{"formula": "monoclinic Cu3Al2 intermetallic", "sg": "C2/m", "case": "(001) surface, 8.6 Å thick film", "xc": "MACE-MPA-0 (machine-learned potential)", "surface energy γ [J/m2]": 1.39}
{"formula": "monoclinic AlInPAs", "sg": "Pm", "xc": "hybrid DFT (HSE06)", "remark": "doubtful: it includes the strain energy of another functional's geometry", "excess enthalpy over a mechanical mixture of R3m In2PAs and R3m Al2PAs [meV/atom]": 9.928}
{"formula": "In8I5Cl3", "case": "two-dimensional crystal", "xc": "vdW-DF-cx", "remark": "doubtful", "E_vac − E_VBM [eV]": 4.74}
{"formula": "rock-salt titanium nitride", "case": "(001) surface, 6.3 Å thick film", "xc": "DFT (LDA)", "electron work function [eV]": 3.15, "measured": "TiN (Fm-3m): work function = 3.74 eV"}
{"formula": "HgZn3S2Se2", "sg": "Amm2", "xc": "PBE+D3", "remark": "doubtful", "average high-frequency dielectric constant": 7.872}
{"formula": "trigonal Al2NP", "sg": "P3m1", "case": "(11-20) surface, 10.5 Å thick film", "xc": "hybrid DFT (HSE06)", "computed direct band gap [eV]": 1.806}
{"formula": "monoclinic tungsten molybdenum rhenium sulfide (WMo2ReS8)", "sg": "Pm", "case": "two-dimensional crystal, number of layers: 2", "xc": "DFT-PBEsol", "electronic density of states near the Fermi level (within about 0.2 eV) [states/eV per atom]": 0.398}
{"formula": "Ni3Ag3Al2", "sg": "Pmm2", "xc": "PET-OMat-S (machine-learned potential)", "Voigt–Reuss–Hill shear modulus [GPa]": 35.17, "Hill-averaged Young's modulus [GPa]": 96.85}
{"formula": "monoclinic indium gallium aluminum arsenide (In2Ga2AlAs5)", "sg": "Cm", "xc": "DFT (LDA)", "computed width of the largest electronic gap close to EF [eV]": 0.316, "computed gap between the highest occupied and lowest unoccupied levels [eV]": 0.316}
{"formula": "AuCuSn2 intermetallic", "case": "(10-10) thin film, ≈8 Å thick, Sn → In substitution at the outermost Sn sites", "xc": "PW91", "electronic density of states near the Fermi level (within about 0.2 eV) [states/eV per atom]": 0.361}
{"formula": "tetragonal barium iron tantalate (Ba2FeTaO6)", "sg": "P4/mmm", "case": "substitutional N impurity at the O site (next to 1 Ta), doped with 16.7% nitrogen", "xc": "DFT (r2SCAN)", "remark": "doubtful: the average over energy may be far from the value at the Fermi level itself, and can even change the other way", "electronic density of states near the Fermi level (within about 0.4 eV) [states/eV per atom]": 0.119, "spin polarization near the Fermi level [%]": 50.17}
{"formula": "rhombohedral sodium tantalum niobium oxide (Na2TaNbO6)", "sg": "R-3", "case": "(11-20) surface, 11.1 Å thick film", "xc": "HSE06@PBE", "computed direct band gap [eV]": 4.691}